Computed values

According to hybrid DFT (HSE06), Si substituting for Cu in B2 PdCu (Pm-3m) (25% Si) has a DOS within ~0.4 eV of E$_F$ of 0.300 states/eV per atom.

At the DFT (r2SCAN) level, orthorhombic Hf$_3$TiN$_4$ (Cmmm) shows a DOS within ~0.4 eV of E$_F$ of 0.376 states/eV per atom.

According to hybrid DFT (HSE06), a neutral Ti-on-V antisite in SrTiVO5 (C2/c) (32-atom cell) has a DOS within ~0.4 eV of E$_F$ of 0.000 states/eV per atom and a total spin moment per cell of 3 μB.

At the DFT (PBEsol) level, V$_{\mathrm{Fe}}^{×}$ (next to 4 Fe and 8 Mn) in orthorhombic Mn$_5$Fe$_3$ (Cmmm) (supercell of 32 atoms) (remark: doubtful: the cells may be in different spin or electronic states, so their differences needn't come from the stated change) shows a DOS within ~0.4 eV of E$_F$ of 1.220 states/eV per atom, a near-E$_F$ spin polarization of -3.87 %, a total spin moment per cell of 2.425 μB and a largest atomic spin magnetic moment of 1.643 μB.

According to MS1, a neutral H interstitial in Ag8P (I4/mmm) (27-atom cell) has a DOS within ~0.4 eV of E$_F$ of 0.287 states/eV per atom.

At the DFT (r2SCAN) level, tetragonal Hf$_2$Pt$_9$Zn (P4/mmm) shows a DOS within ~0.4 eV of E$_F$ of 0.500 states/eV per atom.

At the DFT (PBEsol) level, Sn substituting for Mn in Heusler Co2MnGa (Fm-3m) (1 in 8) shows a DOS within ~0.4 eV of E$_F$ of 0.662 states/eV per atom, a near-E$_F$ spin polarization of 54.82 %, a total spin moment per cell of 29.56 μB and a largest atomic spin magnetic moment of 2.762 μB.

According to hybrid DFT (HSE06), Al$_{\mathrm{Si}}$ (site 5 of 5) in tetragonal TiW$_4$Si$_{10}$ (I4/mmm) (with 10% aluminum) has a DOS within ~0.4 eV of E$_F$ of 0.198 states/eV per atom.

At the optB86b-vdW level, rhombohedral Nb$_2$Co$_3$Cu (R$\bar{3}$m) shows a DOS within ~0.4 eV of E$_F$ of 1.450 states/eV per atom.

At the DFT (LDA) level, Cl$_{\mathrm{Se}}$ (site 2 of 4) in trigonal TaPt$_3$Se$_8$ (P$\bar{3}$m1) (1-in-24 replacement) shows a DOS within ~0.4 eV of E$_F$ of 0.369 states/eV per atom.

According to N12, Fe$_{\mathrm{Ru}}$ in Heusler NbRu$_2$Al (1-in-16 replacement) has a DOS within ~0.4 eV of E$_F$ of 0.135 states/eV per atom.

At the vdW-DF3-opt1 level, Ni$_{\mathrm{Pt}}$ (4-fold site) in orthorhombic Ba$_2$Pt$_3$CuGe$_4$ (C222) (1-in-9 replacement) shows a DOS within ~0.4 eV of E$_F$ of 0.529 states/eV per atom.

According to DFT (PBEsol), Hf substituting for Ca in Sr5Ca2 (C2/m) (1 in 8) has a DOS within ~0.4 eV of E$_F$ of 1.449 states/eV per atom.

According to hybrid DFT (HSE06), Pb substituting for Pt in Ru3PtPd2Si3 (Pm) (1 in 4) has a DOS within ~0.4 eV of E$_F$ of 0.432 states/eV per atom.

At the DFT (r2SCAN) level, Al$_{\mathrm{Ga}}$ in cubic W$_3$Ga (Pm$\bar{3}$n) (1-in-8 replacement) shows a DOS within ~0.4 eV of E$_F$ of 0.361 states/eV per atom.

According to optB88-vdW, V$_{\mathrm{Si}}^{×}$ (site 3 of 3) in tetragonal La$_2$Ni$_3$ZnSi$_4$ (P$\bar{4}$m2) (supercell of 30 atoms) has a DOS within ~0.4 eV of E$_F$ of 0.512 states/eV per atom.